Computed values

At the DFT (r2SCAN) level, ZrNb$_{2}$C$_{3}$ [P$\bar{3}$m1, #164] shows a bulk resistivity at room temperature of 29 μΩ cm.